DFT results

We ran r²SCAN on an O atom (bonded to 3 In and 1 Ga; 2.72 Å from the defect) at interstitial H (charge -1; as H on metal; nearest metals In at 1.7 Å, Ga at 2.3 Å, In at 3.0 Å, Ga at 3.2 Å and Ga at 3.2 Å) in amorphous InGaO_x (In/Ga = 3/1) (remark: such values missed their lab check; a learned potential made the glass; the structure isn't a minimum in HSE06; usually not the lowest form at this charge; includes a lasting rearrangement of the glass) and found that its C_Q (e²qQ/h) of ¹⁷O is -2.33 MHz and its EFG tensor asymmetry is 0.81. When Mo(CO)₄* on the Si-terminated hexagonal MoSi₂(101̄1) surface is calculated with rev-vdW-DF2, the longest Mo-C bond length in the adsorbate is 2.15 Å and the longest C-O bond length in the adsorbate is 1.36 Å.